{"formula": "oxygen vacancy in low-density amorphous InGaZnO4 (5.53 g/cm³)", "case": "168-atom sample no. 4", "xc": "HSE06 + transition-state theory with r²SCAN prefactors", "remark": "a learned potential made the glass; not checked against measurements; corrected for the glass's own relaxation", "log10 of the defect's diffusivity in cm²/s (charge +2, at 100 °C)": -18.4, "log10 of the defect's diffusivity in cm²/s (charge +2, at 200 °C)": -14.7, "log10 of the defect's diffusivity in cm²/s (charge +2, at 300 °C)": -12.2, "log10 of the defect's diffusivity in cm²/s (charge +2, at 400 °C)": -10.5}